{"formula": "VWS2Se2", "case": "sheet, on the lattice of NbWS2Se2", "xc": "r²SCAN", "work function [eV]": 5.69}
{"formula": "molybdenum disulphide", "case": "free-standing 2D crystal, keeping the TaS2 lattice", "xc": "GGA-PBE", "work function [eV]": 5.28}
{"formula": "VZrS2Se2", "case": "free-standing 2D crystal", "xc": "PW91", "work function [eV]": 5.71}
{"formula": "HgGeTe2", "case": "sheet, +1.2% biaxial strain in its plane", "xc": "DFT-LDA", "remark": "doubtful", "work function [eV]": 5.19}
{"formula": "Ti3Se5S", "case": "sheet, +1.5% biaxial strain in its plane", "xc": "r²SCAN", "work function [eV]": 5.47}
{"formula": "VAsBr", "case": "free-standing 2D crystal, under an in-plane biaxial strain of +3%", "xc": "GGA-PBE", "remark": "doubtful", "work function [eV]": 4.10}
{"formula": "tantalum diselenide", "case": "free-standing 2D crystal", "xc": "GGA-PBEsol", "work function [eV]": 5.44}
{"formula": "WReSSe3", "case": "free-standing 2D crystal", "xc": "r²SCAN", "remark": "doubtful", "work function [eV]": 4.23}